DFT results

PET-MAD-S 1.6+D3(BJ) (machine-learned potential) gives Sb2SSeTe (R3m) a lowest zone-center optical phonon frequency (negative if imaginary) of 59.07 cm-1.

DFT-PBE predicts that InScYN3 (Imm2, no. 44) has a lowest zone-center optical phonon frequency (negative if imaginary) of 113.5 cm-1, an ε∞ (isotropic average) of 9.567 and an orientationally averaged refractive index in the long-wavelength limit of 3.093.

PET-OMat-S (machine-learned potential) gives GaInS3 (R3c, no. 161) a lowest zone-center optical phonon frequency (negative if imaginary) of 57.03 cm-1.

PET-OMat-S (machine-learned potential) predicts that NiCuAl (P3m1) has a lowest zone-center optical phonon frequency (negative if imaginary) of 109.1 cm-1.

DFT-PBE predicts that ZnInAlS4 (R3m) has a lowest zone-center optical phonon frequency (negative if imaginary) of 56.78 cm-1.

SevenNet-0 (machine-learned potential) predicts that Nb2Cr2CN (P4mm) has a lowest zone-center optical phonon frequency (negative if imaginary) of 98.89 cm-1.

DFT-PBEsol gives SnSi2CGe2 (I-4m2) a lowest zone-center optical phonon frequency (negative if imaginary) of 42.21 cm-1.

DFT-PBE predicts that Ga6P5As (C2) has a lowest zone-center optical phonon frequency (negative if imaginary) of 89.66 cm-1.

PET-OMat-S (machine-learned potential) predicts that PdPtSi2 (Pmn2_1, no. 31) has a lowest zone-center optical phonon frequency (negative if imaginary) of 45.33 cm-1.

DFT-PBE gives AlSc2N3 (C2/m, no. 12) a lowest zone-center optical phonon frequency (negative if imaginary) of 56.21 cm-1.

PET-MAD-S 1.6 (machine-learned potential) predicts that TiZrSi2 (Pmn2_1, no. 31) has a lowest zone-center optical phonon frequency (negative if imaginary) of 153.4 cm-1.

DFT-PBE predicts that NbTaC2 (P-6m2, no. 187) has a lowest zone-center optical phonon frequency (negative if imaginary) of 109.8 cm-1.

DFT-PBEsol predicts that GaInSb2 (Cm, no. 8) has a lowest zone-center optical phonon frequency (negative if imaginary) of 41.88 cm-1.

DFT-PBE predicts that NbTa3C4 (P4/mmm, no. 123) has a lowest zone-center optical phonon frequency (negative if imaginary) of 115.2 cm-1.

PBE+D3(BJ) predicts that a freestanding sheet of PtS2 (P-3m1, no. 164) (N = 2 layers) has a lowest zone-center optical phonon frequency (negative if imaginary) of 31.45 cm-1.

PET-OMat-S (machine-learned potential) predicts that SnNiAs2 (R3m, no. 160) has a lowest zone-center optical phonon frequency (negative if imaginary) of 41.46 cm-1.